- amorphous Al2O3 surface with an OH density of 7.2 nm⁻², reaction Mo(CO)6 → Mo(CO)5* + CO at a full inhibitor layer of butanoic acid (bound by nPrCOOH + OH* → C4H7O2* + H2O; 4.5 per nm²), less one molecule per cell,, slab cell with a surface area of 1.11 nm²: r²SCAN+rVV10 (remark: an unconfirmed saddle; one patch of a glass that a learned potential made; the reference layer relaxed to a lower form; the slab has a lower form) transition-state Mo–O distance (reacting atoms) 2.95 angstrom, transition-state Mo–C distance (reacting atoms) 2.67 angstrom